First-principles data

Q: What does r2SCAN+rVV10 with HSE06 band edges give for MgBe2N2 (0001) [P-3m1] covered by Cs2PtC2 (10-10) [P-3m1]?
A: The valence offset (film less substrate) is 2.92 eV and the conduction offset (film less substrate) is -0.992 eV.

Task: estimate the r2SCAN result for a TcTi/a-Al2O3 stack (remark: a learned potential made the glass).
Answer: work function of the parted electrode 3.71 eV and unrelaxed work of separation 3.18 J/m²

Task: estimate the r2SCAN+rVV10 result for Pmmn Cu3Al(100) on Fmmm Cs2P3(111), fit 2 (remark: this method failed a lab check: work of separation).
Answer: work of separation 0.575 J/m²

Task: estimate the r2SCAN+rVV10 result for the AlAs (110) [F-43m]/Bi12GeO20 (110) [I23] interface.
Answer: work of separation 0.913 J/m², shortest distance across 1.76 Å and interface dipole 1.18 eV

Task: estimate the r2SCAN+rVV10 with HSE06 band edges result for Ca2Ge (011) [Pnma] covered by Sc2S3 (001) [Fddd].
Answer: valence offset (film less substrate) -1.30 eV and conduction offset (film less substrate) -0.0618 eV

Q: What does r2SCAN+rVV10 give for the La2O2Se (01-11) [P-3m1]/BaTiO3 (100) [Amm2] interface?
A: The work of separation is 1.53 J/m², the shortest distance across is 1.95 Å and the interface dipole is -0.793 eV.

Q: What does r2SCAN+rVV10 give for the Ge2Sb2Te5 (0001) [P-3m1]/MgB9N (10-11) [R-3m] interface?
A: The work of separation is 1.18 J/m², the shortest distance across is 2.30 Å and the interface dipole is -0.161 eV.

Task: estimate the r2SCAN+rVV10 result for the ErAuSn (110) [F-43m]/GaP (110) [F-43m] interface.
Answer: work of separation 1.38 J/m², shortest distance across 2.58 Å and interface dipole -0.911 eV